{"compound": "Si vacancy decorated with 4 H near the a-SiO2/a-InGaZnO4 heterointerface", "system": "1.8 Å into the a-SiO2 from interface 1", "method": "HISS", "remark": "one site in one model; shallow levels aren't counted; includes a wider rearrangement of the stack", "stable defect charge at EF − EV = 0, with EV that of a-InGaZnO4 [e]": 2, "charge state of lowest formation energy at the conduction band minimum of amorphous InGaZnO4 [e]": 0.00}
{"compound": "O interstitial near the amorphous HfO2/amorphous InGaZnO4 interface", "system": "0.0 Å into amorphous HfO2 from interface 1, bonded to 2 O at charge +2 and to 1 Ga + 1 Hf + 1 Zn at charge -2", "method": "r2SCAN meta-GGA", "remark": "one site in one model; shallow levels aren't counted; includes a wider rearrangement of the stack; the defect moves or rebonds away from this site; its depth differs with its charge", "stable defect charge at EF − EV = 0, with EV that of a-InGaZnO4 [e]": 1, "charge state of lowest formation energy at the conduction band minimum of amorphous InGaZnO4 [e]": -2}